First-principles data

lanthanum bismuth aluminum oxide LaBiAl₂O₆ (I4̄2m, tetragonal), ε_biax = -0.75% in the (001) plane / GGA-PBE / elastic strain energy: 1.297 meV per atom / avg. in-plane stress (+ = tension): -2.287 GPa
Ti5Nb (Pmm2), -3% biaxial strain in the (001) plane / PET-OMAD-S (machine-learned potential) / elastic strain energy: 21.07 meV per atom / avg. in-plane stress (+ = tension): -6.942 GPa
SnSiGe2 (R3m), +1.2% uniaxial strain along [0001] / PET-MAD-S 1.6 (machine-learned potential) / elastic strain energy: 1.296 meV per atom / σ_uniaxial (tensile > 0): 1.347 GPa
low quartz (SiO₂), ε_biax = +1.2% in the (0001) plane / Tersoff (force field) / elastic strain energy: 1.274 meV per atom / avg. in-plane stress (+ = tension): 1.234 GPa
MgZn3O4 (P3m1), +3% biaxial strain in the (0001) plane / PET-MAD-S 1.6 (machine-learned potential) / elastic strain energy: 13.20 meV per atom / avg. in-plane stress (+ = tension): 5.614 GPa
cadmium mercury zinc telluride CdHgZn₂Te₄ (R3m, rhombohedral), ε_biax = +0.75% in the (0001) plane / Stillinger-Weber (force field) / elastic strain energy: 0.981 meV per atom / avg. in-plane stress (+ = tension): 0.674 GPa
Sn2GeSiO8 (Pm), +1.5% biaxial strain in the (001) plane / SevenNet-0+D3(BJ) (machine-learned potential) / elastic strain energy: 4.254 meV per atom / avg. in-plane stress (+ = tension): 4.293 GPa
Ti₄AlN₃ MAX phase, ε_biax = +1% in the (0001) plane / WC / elastic strain energy: 3.171 meV per atom / avg. in-plane stress (+ = tension): 4.613 GPa
Sb₄Te₃Se₃ (Cm, monoclinic), ε_biax = -2.25% in the (001) plane / PET-OMAD-S (machine-learned potential) / elastic strain energy: 3.991 meV per atom / avg. in-plane stress (+ = tension): -1.036 GPa
Mo₂Se₃Te (P3m1, trigonal), ε_biax = -1.6% in the (0001) plane / PBE+D3(BJ) / elastic strain energy: 7.261 meV per atom / avg. in-plane stress (+ = tension): -3.472 GPa
dhcp Al, ε_biax = +1% in the (0001) plane / MEAM (force field) / elastic strain energy: 1.366 meV per atom / avg. in-plane stress (+ = tension): 1.286 GPa
Ga₃Al₄PAs₆ (Cm, monoclinic), ε_biax = +2% in the (100) plane, all other strains zero / PET-MAD-S 1.6 (machine-learned potential) / elastic strain energy: 9.120 meV per atom / avg. in-plane stress (+ = tension): 3.128 GPa
InGaPSb (Cm, monoclinic), uniaxial strain ε = -0.8% along [001] / PET-OMat-S (machine-learned potential) / elastic strain energy: 0.303 meV per atom / σ_uniaxial (tensile > 0): -0.415 GPa
KLaRu2O6 (P4/mmm), +1.2% uniaxial strain along [001] / SevenNet-0 (machine-learned potential) / elastic strain energy: 0.952 meV per atom / σ_uniaxial (tensile > 0): 2.008 GPa
Cu₅NiSn₂ intermetallic (Pmm2, orthorhombic), uniaxial strain ε = +2.4% along [001] / GGA-PBEsol (remark: doubtful) / elastic strain energy: 2.190 meV per atom
rhombohedral BaTiO₃ (R3m, rhombohedral), uniaxial strain ε = +1% along [0001] / PET-OMat-S (machine-learned potential) / elastic strain energy: 0.763 meV per atom / σ_uniaxial (tensile > 0): 1.790 GPa
chromium gallium aluminum carbide Cr₄GaAlC₂ (P6̄m2, hexagonal), ε_biax = -1% in the (0001) plane / PET-MAD-S 1.6 (machine-learned potential) / elastic strain energy: 3.068 meV per atom / avg. in-plane stress (+ = tension): -4.477 GPa
iron boride FeB₂ (P6/mmm, hexagonal), uniaxial strain ε = +2.4% along [0001] / CHGNet 0.3.0 (machine-learned potential) / elastic strain energy: 1.043 meV per atom / σ_uniaxial (tensile > 0): 1.462 GPa
Sc₃Zn₂CdGa₃O₁₂ (Cm, monoclinic), uniaxial strain ε = -2% along [010] / PET-OMAD-S (machine-learned potential) / elastic strain energy: 2.404 meV per atom / σ_uniaxial (tensile > 0): -3.353 GPa
indium gallium aluminum phosphide In₄GaAlP₆ (Cm, monoclinic), uniaxial strain ε = -3% along [100] / PET-MAD-S 1.6 (machine-learned potential) / elastic strain energy: 4.522 meV per atom / σ_uniaxial (tensile > 0): -1.954 GPa
β′-AgZn, ε_biax = -1.5% in the (001) plane / r²SCAN (remark: doubtful) / elastic strain energy: 2.004 meV per atom
rocksalt TiN (Fm3̄m, cubic), uniaxial strain ε = +1% along [001] / GFN1-xTB (tight binding) / elastic strain energy: 0.933 meV per atom / σ_uniaxial (tensile > 0): 2.542 GPa
potassium cobalt fluoride K₃CoF₆ (Fm3̄m, cubic), ε_biax = +1.5% in the (001) plane / MACE-MPA-0 (machine-learned potential) / elastic strain energy: 1.554 meV per atom / avg. in-plane stress (+ = tension): 0.873 GPa
tin oxide SnO, two-dimensional (2D) nanosheet, +2.4% in-plane uniaxial strain perpendicular to the shortest lattice vector, other dimensions fixed / GGA-PBEsol / elastic strain energy: 1.892 meV per atom / 2D uniaxial stress σ (positive in tension): 0.910 N/m
Sr2TiSnO6 (I4/m), +1.6% uniaxial strain along [100] / rigid-ion Morse (force field) (remark: doubtful: this method may have relaxed the cell to another structure than the given one) / elastic strain energy: 2.403 meV per atom / σ_uniaxial (tensile > 0): 3.733 GPa
Hf₂ZrSiO₈ (I4̄m2, tetragonal), ε_biax = +1.5% in the (001) plane, all other strains zero / GGA-PBEsol / elastic strain energy: 6.992 meV per atom / avg. in-plane stress (+ = tension): 6.299 GPa
cesium lead tin iodide Cs₂PbSnI₆ (Pmc2₁, orthorhombic), ε_biax = +1.5% in the (001) plane, all other strains zero / LDA / elastic strain energy: 2.159 meV per atom / avg. in-plane stress (+ = tension): 0.555 GPa
zirconium titanium oxide ZrTi₃O₈ (P2/m, monoclinic), ε_biax = +3% in the (100) plane / PET-OMAD-S (machine-learned potential) / elastic strain energy: 17.76 meV per atom / avg. in-plane stress (+ = tension): 8.844 GPa
magnesium indium oxide Mg₂In₂O₅ (P6₃/mmc, hexagonal), ε_biax = +2% in the (112̄0) plane, all other strains zero / PET-MAD-S 1.6 (machine-learned potential) / elastic strain energy: 9.198 meV per atom / avg. in-plane stress (+ = tension): 5.456 GPa
PtCu₃Al₆ intermetallic (Pm, monoclinic), uniaxial strain ε = +1% along [001] / PET-MAD-S 1.6 (machine-learned potential) / elastic strain energy: 0.851 meV per atom / σ_uniaxial (tensile > 0): 1.829 GPa
magnesium zinc oxide Mg₂ZnO₃ (P3̄m1, trigonal), uniaxial strain ε = +2% along [0001] / GGA-PBE / elastic strain energy: 3.286 meV per atom / σ_uniaxial (tensile > 0): 5.657 GPa
TaNbO5 (Pm), -1.2% biaxial strain in the (001) plane / PET-OMAD-S (machine-learned potential) / elastic strain energy: 4.623 meV per atom / avg. in-plane stress (+ = tension): -4.221 GPa